First-principles data

Zr6CI12 (space group R-3, No. 148), neutral hydrogen interstitial defect, 38-atom host supercell by SCAN0 => total spin magnetic moment of the cell 1 Bohr magnetons, maximum site-projected spin moment 0.155 Bohr magnetons
CdSnZnO3 (space group P2_1/m, No. 11) by r²SCAN+D3(BJ) => calculated lowest direct bandgap 1.910 eV